Computed values

r2SCAN predicts that Au3IrY4 in No. 123 has a real part of the dielectric function at 633 nm of -2.6 and an ε″(633 nm) of 6.7. r2SCAN predicts that Al7Zn5 in No. 25 has a wavelength of the reflectance dip of 650 nm and a reflectance at the dip minimum of 78 %. r2SCAN gives Ga5NiY in No. 123 an imaginary part of the interband dielectric function at 0.5 eV of 42, an imaginary part of the interband dielectric function at 0.75 eV of 31, an imaginary part of the interband dielectric function at 1 eV of 30, an imaginary part of the interband dielectric function at 1.25 eV of 27, an imaginary part of the interband dielectric function at 1.5 eV of 27 and an imaginary part of the interband dielectric function at 2 eV of 28. r2SCAN gives ErKP2S7 in No. 14 a hole band mass in a direction inclined at 5° to [001] of 2.5 m0, a m*_h,b of 4.0 m0 and a hole effective mass m_h* at 5° from the (100) normal of 12 m0. r2SCAN+U predicts that MnBa2B6O12 in No. 148 has a VBM offset between the two spin channels of 1.74 eV and an E_CBM(opposite spin) − E_CBM of 0.10 eV. r2SCAN+rVV10 shifted to the HSE06 gap gives AgNb2PS10 in C2/c a zero-frequency electronic refractive index of 2.62, a high-frequency relative permittivity of 6.87, a refractive index n (λ = 589 nm) of 2.84, a long-wavelength refractive-index anisotropy of 0.239, a birefringence at a wavelength of 589 nm of 0.361 and a direct absorption edge (α = 1 μm⁻¹) of 2.48 eV. r2SCAN gives USc3S6 in No. 11 a ΔE_f of -2.1 eV per atom. r2SCAN predicts that Ni6La12Te in No. 204 has a real part of the dielectric function at 633 nm of -2.9 and an ε″(633 nm) of 17. HSE06 predicts that C7H14NNaO9P2 in P-1 has a calculated lowest direct bandgap of 4.57 eV and a calculated SOC-corrected band gap of 4.54 eV. r2SCAN shifted to the HSE06 gap predicts that TcLiNaF6 in No. 163 has a direct absorption edge (α = 1 μm⁻¹) of 6.00 eV, a calculated blueshift of the absorption onset from the bandgap of 1.51 eV, a direct absorption edge (α = 10 μm⁻¹) of 7.30 eV, an optical absorption coefficient for vertical transitions at a wavelength of 589 nm of 0.00 per μm and a theoretical maximum power conversion efficiency of a 0.5 μm thick solar cell from direct absorption of 0.0 %. r2SCAN predicts that TiNi4Ir in C2/m has a Ti 3d PDOS at E_F (states/eV/Ti atom) of 0.45, a Ni 3d PDOS at E_F (states/eV/Ni atom) of 0.73 and an Ir 5d PDOS at E_F (states/eV/Ir atom) of 1.10. r2SCAN predicts that In2Zn9La in No. 166 has a bare plasma frequency ω_pl of 4.94 eV, an rms electron group velocity at E_F of 7.43 ×10⁵ m/s, a bulk resistivity × electron mean free path of 16.0 ×10⁻¹⁶ Ω m², a minimum plasma frequency of 3.94 eV, a maximum Drude plasma frequency of 5.37 eV and a product of bulk resistivity and mean free path (ρ_0λ) along the optimal axis of 13.6 ×10⁻¹⁶ Ω m². r2SCAN+rVV10 gives NpNaCsTe3 in No. 11 a m*_h,b of 1.1 m0 and an effective mass of holes in the [101] direction of 30 m0. r2SCAN predicts that PdNiTi4 in No. 123 has an unscreened Drude plasma frequency ħω_p of 4.09 eV, a lowest of the three principal unscreened plasma energies of 3.21 eV, a quasi-static Q_LSPR (−ε_1/ε_2) at 633 nm of 0.19, a solar energy absorption of an opaque layer of 39 %, a light transmittance τ_v of a 10 nm layer of 19 % and an interband ε_2 averaged over 800–2500 nm of 42. r2SCAN gives Pt2RhTa in No. 123 a reflectance at 450 nm of 58 %, a reflectance at 550 nm of 61 %, a reflectance at 633 nm of 58 % and a reflectance at 650 nm of 57 %. r2SCAN+U predicts that CrMgP4O12 in No. 15 has a magnesium electric field gradient (V_zz) of 1.90 ×10²¹ V/m², an asymmetry parameter of the electric field gradient at Mg of 0.22, a Mg quadrupolar coupling magnitude of 9.16 MHz, a highest ν_NQR(Mg) of 2.72 MHz, a chromium electric field gradient (V_zz) of -7.18 ×10²¹ V/m² and an asymmetry parameter of the electric field gradient at Cr of 0.24. r2SCAN shifted to the HSE06 gap predicts that ScAgSrSe2S in No. 63 has a zero-frequency electronic refractive index of 2.63, a high-frequency relative permittivity of 6.93, a refractive index n (λ = 589 nm) of 2.91, a long-wavelength refractive-index anisotropy of 0.086, a birefringence at a wavelength of 589 nm of 0.175 and a direct absorption edge (α = 1 μm⁻¹) of 2.29 eV. r2SCAN+rVV10 gives Cu2SrF8 in No. 12 a C44 of 13.2 GPa, a C55 of 17.6 GPa, a C66 of 5.9 GPa, a C15 of -16.4 GPa, a C25 of 7.0 GPa and a C35 of -1.1 GPa. r2SCAN+U predicts that VTiMg30O32 in No. 123 has a net magnetic moment μ of 0.0 μ_B/atom. r2SCAN predicts that NbTi5C6 in No. 12 has an interband ε_2 averaged over 800–2500 nm of 9.7. r2SCAN shifted to the HSE06 gap gives NH4PdCl3 in P-4m2 a refractive index at 589 nm (E ⊥ c) of 8.64 and a refractive index n in the crystallographic c direction at λ = 589 nm of 9.30. r2SCAN + SOC predicts that ZrTeS4 in No. 12 has a spin-orbit-induced spin splitting in the valence band of 0.00 meV, a VB spin-splitting coefficient α of 0.00 eV Å, a conduction-electron spin splitting of 0.00 meV and a spin-splitting strength α in the conduction band of 0.00 eV Å. r2SCAN gives Al3GaZn4Ca2 in No. 115 an imaginary part of the interband dielectric function at 0.5 eV of 29, an imaginary part of the interband dielectric function at 0.75 eV of 20, an imaginary part of the interband dielectric function at 1 eV of 16, an imaginary part of the interband dielectric function at 1.25 eV of 15, an imaginary part of the interband dielectric function at 1.5 eV of 14 and an imaginary part of the interband dielectric function at 2 eV of 24. r2SCAN+rVV10 predicts that C12H17ClN2OS in No. 2 has a m_e* of 18.00 m0. r2SCAN + SOC predicts that GaCl2 in Pnna has a spin-orbit-induced spin splitting in the valence band of 0.00 meV, a VB spin-splitting coefficient α of 0.00 eV Å, a conduction-electron spin splitting of 0.00 meV and a spin-splitting strength α in the conduction band of 0.00 eV Å. r2SCAN+rVV10 gives CaNa4Ge2Se6 in No. 5 an electron DOS effective mass of 1.3 m0, a N_C (300 K) of 3.7e+19 cm⁻³, a CB1–CB2 separation of 1.20 eV, a hole effective mass of 1.8 m0, a density of states effective mass of holes of 3.5 m0 and an effective density of states in the valence band at 300 K of 1.6e+20 cm⁻³. HSE06 predicts that C4H20B6N2O14 in No. 2 has a calculated lowest direct bandgap of 7.51 eV and a calculated SOC-corrected band gap of 7.39 eV. r2SCAN+rVV10 gives C8H24Cl6N2Re in No. 225 a first-neighbor distance r(H–C) of 1.09 Å, a first-neighbor distance r(N–C) of 1.49 Å and a first-neighbor distance r(Re–Cl) of 2.37 Å. r2SCAN predicts that Ni3Mn3As2P in No. 189 has a calculated bandgap energy of 0.0 eV. r2SCAN gives Cu2Pu in No. 74 a bulk modulus B_0 of 83 GPa. r2SCAN+U predicts that IrFeSr4O8 in No. 65 has a ρλ product along the least favorable axis of 81.1 ×10⁻¹⁶ Ω m² and a current spin polarization of -100 %. r2SCAN gives Zn2Ba2B6O13 in No. 2 a ΔE_f of -2.6 eV per atom.